Simulation summary

1. MoAl₅ [P6₃22, hexagonal]: DFT (LDA) density of states N(E) averaged over approximately E_F ± 0.4 eV 0.207 states/eV per atom
2. CeNiAl3Si [Cm]: DFT (LDA) (remark: doubtful: the average over energy may be far from the value at the Fermi level itself, and can even change the other way) density of states N(E) averaged over approximately E_F ± 0.4 eV 1.380 states/eV per atom
3. MoWO₃ [R3c, rhombohedral]: TM density of states N(E) averaged over approximately E_F ± 0.4 eV 0.142 states/eV per atom
4. Nb₅PdSe₈ [Pm, monoclinic], far pair: HISS density of states N(E) averaged over approximately E_F ± 0.4 eV 0.248 states/eV per atom